First-principles data

* MgZrRuZn in F4̄3m, #216: PBEsol mean density of states in a window of roughly ±0.2 eV centred on EF 0.673 states/eV per atom, average vF 4.155 10⁵ m/s
* tetragonal PbTiO3 in P4mm, -3.6% biaxial strain in the (110) plane: HSE06 (remark: doubtful: it includes the strain energy of another functional's geometry) ΔE vs. the undeformed cell 10.16 meV atom⁻¹
* NaCoMn₂O₆ in C2/m, #12: PBE+U V/N 12 Å³/atom
* Ge₃C₅ in P4̄3m, #215: SevenNet-0 (machine-learned potential) (remark: without LO-TO splitting) top zone-centre optical mode 925 cm-1
* NaLiMg₂Pd₂H₆ in P3̄m1, #164: PET-OMat-S (machine-learned potential) V/N 12 Å³/atom
* cubic CsPbF₃ in Pm3̄m, #221: vdW-DF-cx average electron effective mass 0.43 m0
* Sn₃S₄Se₂ in P3̄m1, #164, +1.5% equibiaxial strain in (0001), other strain components zero: LDA calculated direct gap Eg,dir 0.851 eV
* YZn₂ in Fd3̄m, #227, same cell size and shape as HfZn₂: r²SCAN mean density of states in a window of roughly ±0.2 eV centred on EF 0.466 states/eV per atom, G_VRH 69.37 GPa, polycrystalline Young's modulus (Hill) 178.8 GPa, C11 223.8 GPa, C12 99.30 GPa, C44 74.57 GPa